DFT results

When an O atom (bonded to 2 Ga and 1 Zn; 2.76 Å from the defect) at an O vacancy holding one H (charge +1; as H on metal; the missing O was bonded to 2 Ga and 1 Zn; nearest metals Ga at 1.8 Å, Ga at 2.7 Å, Zn at 3.0 Å, Zn at 3.5 Å and Ga at 3.6 Å) in amorphous ternary oxide containing gallium and zinc in a mole ratio of 1 to 1 is calculated with HSE06 on r2SCAN geometries (remark: such values missed their lab check; a learned potential made the glass), the NQCC C_Q for ¹⁷O is 4.89 MHz.
When an O atom (bonded to 3 Ga; 3.47 Å from the defect) at an O vacancy holding two H (charge 0; as two H on metals; the missing O was bonded to 2 Ga and 2 Zn; nearest metals Zn at 1.7 Å, Ga at 2.0 Å, Ga at 2.2 Å, Zn at 2.4 Å and Zn at 3.5 Å) in amorphous ternary oxide containing gallium and zinc in a mole ratio of 2 to 1 is calculated with HSE06 on r2SCAN geometries (remark: such values missed their lab check; a learned potential made the glass), the NQCC C_Q for ¹⁷O is 4.82 MHz.
We ran DFT-r2SCAN on an O atom (bonded to 1 In, 1 Ga and 2 Zn; 2.94 Å from the defect) at interstitial H (charge +1; as a hydroxyl; nearest metals In at 2.5 Å, Ga at 2.5 Å, In at 2.6 Å, In at 2.7 Å and Zn at 2.8 Å) in amorphous In-Ga-Zn oxide (In:Ga:Zn = 3:1:2) (remark: such values missed their lab check; a learned potential made the glass) and found that its NQCC C_Q for ¹⁷O is -2.98 MHz and its ηQ is 0.83.
When an O atom (bonded to 4 In; 3.33 Å from the defect) at an O vacancy holding two H (charge +2; as one H on metal and a hydroxyl; the missing O was bonded to 1 In and 2 Ga; nearest metals Ga at 2.0 Å, Ga at 2.1 Å, In at 2.4 Å, In at 3.0 Å and Ga at 3.7 Å) in amorphous ternary oxide containing indium and gallium in a mole ratio of 2 to 1 is calculated with LAK on r2SCAN geometries (remark: such values missed their lab check; a learned potential made the glass), the NQCC C_Q for ¹⁷O is -2.21 MHz.
When an O atom (bonded to 2 Ga and 2 Zn; 3.46 Å from the defect) at interstitial H (charge +1; as a hydroxyl; nearest metals Ga at 2.5 Å, Zn at 2.6 Å, Ga at 2.7 Å, In at 2.7 Å and In at 2.8 Å) in amorphous indium gallium zinc oxide with an atomic ratio of In:Ga:Zn = 1:1:2 is calculated with HSE06 on r2SCAN geometries (remark: such values missed their lab check; a learned potential made the glass; includes a lasting rearrangement of the glass), the NQCC C_Q for ¹⁷O is 2.47 MHz.
We ran LAK on r2SCAN geometries on an O atom (bonded to 1 In, 1 Ga and 1 Zn; 2.82 Å from the defect) at interstitial H (charge -1; as H on metal; nearest metals Zn at 1.7 Å, In at 1.8 Å, Ga at 2.8 Å, Ga at 2.9 Å and Ga at 3.4 Å) in amorphous indium gallium zinc oxide with an atomic ratio of In:Ga:Zn = 1:4:1 (remark: such values missed their lab check; a learned potential made the glass; usually not the lowest form at this charge) and found that its NQCC C_Q for ¹⁷O is 3.28 MHz.
We ran LAK on r2SCAN geometries on an O atom (bonded to 4 In; 2.65 Å from the defect) at an O vacancy holding two H (charge 0; as two H on metals; the missing O was bonded to 4 In; nearest metals In at 2.2 Å, In at 2.2 Å, In at 2.2 Å, In at 2.4 Å and In at 3.7 Å) in amorphous ternary oxide containing indium and gallium in a mole ratio of 3 to 1 (remark: such values missed their lab check; a learned potential made the glass) and found that its NQCC C_Q for ¹⁷O is 2.95 MHz.
We ran DFT-r2SCAN on an O atom (bonded to 1 In and 2 Ga; 2.89 Å from the defect) at an O vacancy (charge 0; the missing O was bonded to 3 Ga; nearest metals Ga at 1.4 Å, Ga at 1.6 Å, Ga at 2.8 Å, Ga at 3.2 Å and Ga at 3.4 Å) in amorphous In-Ga oxide (In:Ga = 1:5) (remark: such values missed their lab check; a learned potential made the glass; the sign means little, as η is near 1) and found that its NQCC C_Q for ¹⁷O is 4.68 MHz and its ηQ is 0.91.
When an O atom (bonded to 2 In and 1 Ga at 1.84 to 2.16 Å) in amorphous indium gallium zinc oxide with an atomic ratio of In:Ga:Zn = 3:2:1 (defect-free, melt-quenched sample 4) is calculated with LAK on r2SCAN geometries (remark: such values missed their lab check; a learned potential made the glass), the NQCC C_Q for ¹⁷O is 3.42 MHz.
When an O atom (bonded to 1 In and 2 Ga; to 2 In and 2 Ga without the defect; 1.83 Å from the defect) at an O vacancy (charge +2; the missing O was bonded to 2 In and 2 Ga; nearest metals Ga at 2.2 Å, In at 2.4 Å, In at 2.5 Å, Ga at 3.0 Å and Ga at 3.3 Å) in amorphous indium gallium zinc oxide with an atomic ratio of In:Ga:Zn = 2:3:1 is calculated with HSE06 on r2SCAN geometries (remark: such values missed their lab check; a learned potential made the glass), the NQCC C_Q for ¹⁷O is 5.57 MHz.
We ran LAK on r2SCAN geometries on an O atom (bonded to 4 In; 3.46 Å from the defect) at interstitial H (charge +1; as a hydroxyl; nearest metals In at 2.7 Å, Zn at 2.7 Å, Zn at 2.8 Å, In at 2.8 Å and In at 2.9 Å) in amorphous indium gallium zinc oxide with an atomic ratio of In:Ga:Zn = 4:1:1 (remark: such values missed their lab check; a learned potential made the glass) and found that its NQCC C_Q for ¹⁷O is 1.58 MHz.
We ran LAK on r2SCAN geometries on an O atom (bonded to 2 In and 2 Zn; 3.02 Å from the defect) at interstitial H (charge -1; as H on metal; nearest metals Zn at 1.7 Å, In at 1.9 Å, In at 2.8 Å, Zn at 2.8 Å and Zn at 2.9 Å) in amorphous ternary oxide containing indium and zinc in a mole ratio of 1 to 5 (remark: such values missed their lab check; a learned potential made the glass; usually not the lowest form at this charge) and found that its NQCC C_Q for ¹⁷O is 2.04 MHz.